Compound  Space group  Functional  Remark  Energy of mixing from GeSi2N4 and GeHf2N4 in the Pm structure [meV/atom]
monoclinic Ge2Hf3N8Si  #6  PET-OMAD-S (machine-learned potential)  doubtful: the cell and its end members may not have kept one structure  27.83
monoclinic Ge2HfN8Si3  #6  r2SCAN  doubtful: it includes the strain energy of another functional's geometry  81.49